First-principles data

| Formula | Space group | Case | Theory | Binding energy of the lowest singlet exciton by the Bethe-Salpeter equation [eV] | Height of the first bright exciton above the lowest singlet [meV] | Separation of the lowest singlet from the first that isn't dark [meV] | Total oscillator strength of the first bright exciton [per nm³] | Best-polarised oscillator strength of the first bright exciton [per nm³] | Height of the lowest singlet exciton above the lowest triplet [meV] |
|---|---|---|---|---|---|---|---|---|---|
| Be6BCl3F12 | R3m | gap: G0W0 | the Bethe-Salpeter equation (on r2SCAN's bands) | 4.038 | 1489 | 1489 | 1.19 | 1.8 | 193.8 |